Calculated properties

Crystal & Symmetry & Theory & Density of states within about 0.4 eV of the Fermi level [states/eV per atom] \\
\hline
PS$_{19}$Se$_{4}$Ta$_{4}$W$_{8}$ & P1, #1 & r²SCAN & 0.384 \\